First-principles data

[r2SCAN on HSE06 geometries] wurtzite ZnO, complex of a fluorine-on-oxygen substitution and a zinc vacancy (F_O–V_Zn), charge 0, spin 1/2, about C1 symmetry, nucleus: Zn with 4 O at 1.94 to 2.00 Å, 2.0 Å from the atom with the most spin, the higher in isotropic coupling's size of 2 such: quadrupole coupling eQVzz/h of ⁶⁷Zn = 12.5 MHz, net spin on the atom (in its Voronoi cell) = 0.011 electrons
[RPBE on rescaled r2SCAN geometries] TiSi2 [Cmcm], V_Ti–F complex, 1 Si neighboring F, with off-lattice displacement of host Si (remark: not checked against measurements): binding energy of interstitial F to the vacancy (positive if they attract, without zero-point energy) = 1.78 eV, binding energy of interstitial F to the vacancy (positive if they attract, with zero-point energy from r2SCAN) = 1.78 eV
[scalar-relativistic MP2] isolated Cu⁰–Ta⁰ atom pair, lowest-energy electronic solution found, head-on encounter, energy as ECM (remark: not checked against measurements; lacks spin-orbit coupling, which matters here; less sure, as one determinant describes the pair poorly): distance of closest approach (at 30 eV) = 1.309 Å, distance of closest approach (at 100 eV) = 1.069 Å
[HSE06 (partly with r2SCAN force constants) + T-matrix and Boltzmann transport] β-Ga2O3 [C2/m], arsenic-on-oxygen substitution (As_O), 3-coordinated O site next to two Ga_tet, net charge +1, [defect] = 1x10^20 cm^-3, free-carrier scattering not included, orientational average (remark: the same calculation in r2SCAN missed its lab check on dopants that give free carriers; the defect's scattering is probably a little low): lattice thermal conductivity at 300 K (with only the defect's force-constant change) = 12.7 W/(m K)
[r²SCAN] Si vacancy near the interface of HfO2/SiO2 on Si0.75Ge0.25(001) strained to Si, 7.3 Å into the Si0.75Ge0.25 from interface 1, the upper (001) face of Si0.75Ge0.25 against SiO2, at a site bonded to 2 Ge + 2 Si (remark: one site in one model; one charge is only metastable; a nearby site is lower; a lower state of another sort isn't counted; not converged with the cell's size; the same calculation in HSE06 missed its lab check): transition level above valence band of Si0.75Ge0.25 (+2/+1) = -0.48 eV, transition level above valence band of Si0.75Ge0.25 (+1/0) = -0.16 eV
[HISS] an O vacancy near the interface of amorphous Al2O3 on amorphous InGaZn4O7, 5.2 Å into the amorphous Al2O3 from interface 1 (remark: one site in one model; one charge is only metastable; a nearby site is lower; a lower state of another sort isn't counted; includes a wider rearrangement of the stack; a lower structure may be missing; the same calculation in HSE06 missed its lab check): transition level above valence band of amorphous InGaZn4O7 (+2/0) = 4.69 eV
[r²SCAN] interstitially incorporated Al in amorphous La2Si2O7, energetically preferred site of each cell, arithmetic mean over cells (remark: not checked against measurements; a learned potential made the glass): transition level above valence band (+3/+1) = 3.60 eV
[r2SCAN+rVV10] single Mn atom on freestanding 1H-WSe2 monolayer with two adjacent Se column vacancies (four Se atoms missing), as-landed position, N_sheet = 77 with PBC: highest filled level relative to the vacuum (on the atom's side) = -4.98 eV, lowest empty level relative to the vacuum (on the atom's side) = -4.34 eV
[RPBE//r2SCAN+rVV10] OH-terminated α-cristobalite SiO2(101), 4.9 single SiOH/nm², reaction O-Ru(EtCp)* + O3 → O-Ru(EtCpO3)* (oxidant's insertion; following O-H* + Ru(EtCp)(dmpd) → O-Ru(EtCp)* + Hdmpd; the grafted Ru is bonded to one O and one OH of the surface; dmpd = 2,4-dimethylpentadienyl), A = 1.63 nm² per surface cell (remark: not checked against measurements; a spin crossing wasn't calculated; its electronic state is in doubt; one determinant describes ozone poorly): transition-state energy (relative to the separated reactants) = 0.40 eV, reverse barrier = 0.54 eV
[r2SCAN+rVV10//rev-vdW-DF2] CH3C(O)O(a) → CH2C(O)O(a) + H(a) on the Ir(111) surface with a preadsorbed oxygen density of 9.7 atoms/nm², in-plane cell area 1.03 nm² (remark: the same calculation in rev-vdW-DF2 missed its lab check on clean surfaces' barriers; the layer rearranges into a higher form than its reference, and a lower one may exist; the barrier may be too high, as the path starts above the reactants' lowest state; the search may have missed a lower arrangement of the layer): activation barrier from the adsorbed reactant = 2.04 eV, reverse activation barrier from the separately adsorbed products = 0.93 eV
[PBEsol] wurtzite AlN with Zn on 8.33% of the cation sites and Si on 8.33% of the cation sites, (0001) film at +2% biaxial strain, one quasi-random Al40Zn4Si4N48 cell (remark: the same calculation in r2SCAN+rVV10 missed its lab check): electromechanical coupling kt² = 11.4 %
[r2SCAN+rVV10] freestanding (-101)-oriented monoclinic HfO2 (P21/c) thin film with a thickness of 8 cation layers, with 4 adsorbed H2O per face in a 35 Å² surface unit cell (remark: not checked against measurements): mean cation Bader charge in cation layer 1 (counted from the surface, mean of both faces) = 2.65 e, mean cation Bader charge in cation layer 2 (counted from the surface, mean of both faces) = 2.65 e, mean cation Bader charge in cation layer 3 (counted from the surface, mean of both faces) = 2.65 e, mean cation Bader charge in cation layer 4 (counted from the surface, mean of both faces) = 2.65 e
[ωB97M-V//ωB97X-D3(BJ)] gas-phase fragmentation of TaHCl⁺ to H⁺ and neutral TaCl (remark: not checked against measurements; includes a large, rough spin-orbit shift; a ground state's spin is unsure): dissociation energy at 0 K = 8.78 eV
[PBE0-D3(BJ)//ωB97X-D3(BJ)] the gas-phase dissociative ionization e⁻ + Zr(NH2)2(NMe2) → Zr(NH2)(NMe2) + NH2⁺ + 2 e⁻ (remark: not checked against measurements; a ground state's spin is unsure): thermochemical threshold energy at 0 K = 15.53 eV
[r²SCAN] ZrO2 [P42/nmc], tetragonal structure, in shear on (010) along [100], other stresses relaxed (remark: past the first instability in r2SCAN): distance between the Zr-O neighbours that the load stretches most (at 10.5% shear strain) = 2.463 Å, distance between the Zr-O neighbours that the load stretches most (at 14% shear strain) = 2.516 Å, distance between the Zr-O neighbours that the load stretches most (at 17.5% shear strain) = 2.601 Å, distance between the Zr-O neighbours that the load stretches most (at 19.5% shear strain) = 2.683 Å, distance between the Zr-O neighbours that the load stretches most (at 21% shear strain) = 2.761 Å, distance between the Zr-O neighbours that the load stretches most (at 21.9% shear strain) = 2.828 Å
[HSE06 on r2SCAN geometries] amorphous indium gallium zinc oxide with an atomic ratio of In:Ga:Zn = 1:1:4, Ga atom (bonded to 4 O and 1 H; to 5 O without the defect; 1.85 Å from the defect) at an O vacancy holding one H (charge -1; as H on metal; the missing O was bonded to 1 In, 1 Ga and 2 Zn; nearest metals Zn at 1.6 Å, In at 1.6 Å, Zn at 2.1 Å, Zn at 2.4 Å and Ga at 2.9 Å) (remark: such values missed their lab check; a learned potential made the glass; it may ionize in a larger cell; metals trap two of the electrons, and in HSE06 such forms are almost never as stable as charge +1): quadrupole coupling C_Q of ⁷¹Ga = -19.2 MHz